DFT results

cubic PtZr3 (#223) was studied in r²SCAN, where its net magnetic moment μ equals 0.0 μB per atom.
trigonal V6CN (#149) was studied in r²SCAN, where its mean atomic volume equals 11 Å³ per atom.
orthorhombic AlBa2PS2 (#62) was studied in HSE06, where its E_form equals -1.7 eV atom⁻¹.
tetragonal Pt5TiSi (#123) was studied in PBEsol, where its density equals 16.62 g/cm³, its E_compound − E_competing phases equals -27 meV atom⁻¹ and its D(E_F) equals 0.19 per eV per atom.
Within r2SCAN+rVV10, tetragonal Ga2Te5 (#87) is found to have an area-weighted mean surface energy from the Wulff construction of 0.38 J/m^2, a fractional area of the dominant set of symmetry-equivalent faces on the Wulff polyhedron of 27 %, an equilibrium crystal shape (ECS) flatness of 1, an elongation of the equilibrium crystal habit of 1.36, a sphericity of the Wulff shape of 0.94 and a formation energy of a 5-nanometer particle of -0.193 eV atom⁻¹.
Within r²SCAN, the trigonal Au2Zr4C3 (0001) surface (#164) is found to have a surface energy σ of 0.9 J/m^2.
Within r2SCANh, triclinic Mo6La3TlO24 (#1) is found to have a calculated direct gap E_g^dir of 3.56 eV, a calculated electronic band gap E_g with SOC included of 3.48 eV, a density of 5.23 g/cm³ and an E_compound − E_competing phases of 11 meV atom⁻¹.
orthorhombic Be2HgTe3 (#31) was studied in HSE06, where its calculated E_g equals 1.6 eV.
Within HSE06, orthorhombic PtRb2S (#63) is found to have an E_form of -0.8 eV atom⁻¹.
Within r2SCAN+rVV10, CsIr2B2 (Fddd) is found to have a density of 10.95 g/cm³, an E_compound − E_competing phases of 274 meV atom⁻¹, a cohesion energy of 5.70 eV atom⁻¹ and a D(E_F) of 0.27 per eV per atom.
monoclinic Hg9Sr3TeS11 (#5) was studied in HSE06, where its calculated direct gap E_g^dir equals 1.74 eV and its calculated electronic band gap E_g with SOC included equals 1.70 eV.
triclinic Pd13Ge2 (#2) was studied in r²SCAN, where its incompressibility equals 167 GPa.
K2HgO2 (I4/mmm) was studied in r2SCAN+D4, where its density equals 4.92 g/cm³ and its E_compound − E_competing phases equals -225 meV atom⁻¹.
dreyerite (VBiO4) was studied in HSE06, where its calculated direct gap E_g^dir equals 3.74 eV.
the orthorhombic Sr2Ge (001) surface was studied in r²SCAN (remark: on (001), C next to Sr, H to Ge and Sr), where its r2SCAN activation energy for CH4 dissociation from the gas phase equals 0.86 eV, its dissociation barrier of adsorbed CH4 (r2SCAN) equals 0.99 eV, its energy of the CH4 dissociation transition state with the r2SCAN functional equals 0.86 eV and its r2SCAN energy of CH4 fragments coadsorbed on neighboring sites equals 0.11 eV.
orthorhombic AlGaIn2As4 (#17) was studied in HSE06, where its calculated E_g equals 1.2 eV.
orthorhombic Be2CdMgS4 (#20) was studied in r²SCAN, where its calculated E_g equals 3.4 eV.
Zn3Sc2N4 (P63/mmc) was studied in r²SCAN, where its E_form equals -1.0 eV atom⁻¹.
MgAlSbTe (Pmn21) was studied in HSE06, where its calculated E_g equals 2.3 eV.
Ge7OsSi8S32 (P-4) was studied in r2SCANh, where its mean atomic volume equals 23 Å³ per atom.
Within r²SCAN, the hexagonal Mo12Sc4N21 (11-24) surface (#189) is found to have a surface energy σ of 2.5 J/m^2.
Within the study of doping limits (r2SCAN, against HSE06's band edges), enargite-type Cu3PS4 is found to have a p-type doping limit relative to the valence band maximum of -1.15 eV and an n-type Fermi-level limit below E_C of 1.11 eV.
Within r²SCAN, Ni3Sn-type InSc3 is found to have a density of 4.48 g/cm³, an E_compound − E_competing phases of -24 meV atom⁻¹, a cohesion energy of 4.00 eV atom⁻¹ and a D(E_F) of 0.78 per eV per atom. In experiments on it, the density is 4.38 g/cm³ (hexagonal).
trigonal HfCe2N3 (#164) was studied in r²SCAN, where its mean atomic volume equals 14 Å³ per atom.